According to DFT-r2SCAN, ordered K0.5Rb1.5TeBr4I2 (Pm, #6) has a volume of 39.0 Å³/atom.
According to DFT-PBEsol, Cd substituting for Cu in MgHfNiCu (F-43m, #216) (1/8 substitution) has an energy of substitution of 0.59 eV.
According to DFT-r2SCAN, a (010)-oriented ordered Ba1.5Sr1.5Mg surface (Immm, #71) (film thickness 8.9 Å) has a surface energy σ of 0.39 J/m2.
At the DFT (LDA) level, a (100)-oriented Cu3SbTe4 surface (I-42m, #121) (film thickness 12.1 Å) (remark: doubtful: the average over energy may be far from the value at the Fermi level itself, and can even change the other way) shows a density of states within about 0.2 eV of the Fermi energy of 0.425 states/eV per atom.
According to r²SCAN+D3(BJ), NbW4S10 (Cm) has a volume of 18.1 Å³/atom.
According to DFT-HSE06, AuSb (Fm-3m) has a density of states within about 0.4 eV of the Fermi energy of 0.418 states/eV per atom.
According to HISS, neutral Au on the Sb site (site 3 of 3) in La2Rh3AuSb4 (P-4m2, #115) (simulation box of 30 atoms) has a density of states within about 0.4 eV of the Fermi energy of 0.352 states/eV per atom.
According to DFT-PBEsol, a (010)-oriented ordered Cs0.5K0.5C surface (Pnma, #62) (film thickness 11.7 Å) has a surface energy σ of 0.26 J/m2.
According to DFT-PBEsol, the (001) surface of La2PdAs (Cmcm) (4.4 Å film) has a density of states within about 0.2 eV of the Fermi energy of 1.030 states/eV per atom.
According to DFT-PBEsol, the (010) surface of PtSeTe (P21/m) (9.8 Å film) has an average nearest-neighbor distance of 2.500 Å, an extent of the slab's atomic coordinates along the surface normal of 7.913 Å and a shortest nearest-neighbor distance of 2.415 Å.
According to r²SCAN+rVV10, Mn substituting for Zn in Ba2ZnO3 (C2/c, #15) (1/4 substitution) has a net magnetic moment of the simulation cell (spin only) of 5 μ_B.
At the DFT-PBEsol level, Zr substituting for Sr in SrCr2P2 (I4/mmm, #139) (1/5 substitution) shows an energy of substitution of 1.44 eV.